{"formula": "WPt12", "sg": "Im-3", "case": "(001) surface plane, t_film = 3.7 Å", "xc": "MACE-MPA-0 (machine-learned potential)", "surface energy σ [J m-2]": 1.91}
{"formula": "ordered NbMo0.5W0.5Se4", "sg": "Pm", "xc": "r2SCAN+D3(BJ)", "cell volume per atom [Å³/atom]": 21.1}
{"formula": "LaInZnTeSe2", "sg": "Pm", "xc": "AM05", "remark": "doubtful: it includes the strain energy of another functional's geometry", "ΔEf [eV per atom]": -0.95}
{"formula": "Nb8Fe", "sg": "Fmmm", "case": "(010) surface plane, t_film = 19.4 Å", "xc": "HSE06", "remark": "doubtful: it includes the strain energy of another functional's geometry", "surface energy σ [J m-2]": 2.42}
{"formula": "ordered Cd0.5Hg0.5S0.5Se0.5", "sg": "P3m1", "case": "neutral V_{Se} defect (site 2 of 3), 36-atom cell, μi = μi(pure element)", "xc": "r2SCAN+D4", "ΔEf [eV]": 1.69}
{"formula": "Ga4AlP3As2", "sg": "R3m", "case": "(11-20) surface, 3.9 Å film", "xc": "r2SCAN", "surface energy σ [J m-2]": 0.66}
{"formula": "NaAu3HfTe4", "sg": "P-43m", "case": "neutral V_{Te} defect, 36-atom supercell", "xc": "HSE06", "calculated largest energy gap near the Fermi level [eV]": 1.048, "calculated E_LUMO − E_HOMO [eV]": 1.048}
{"formula": "ZrCu2Zn", "sg": "Fm-3m", "case": "(110) surface plane, t_film = 4.3 Å", "xc": "WC", "remark": "doubtful", "density of electronic states g(E) within roughly 0.2 eV on either side of the Fermi level [states/eV per atom]": 0.664}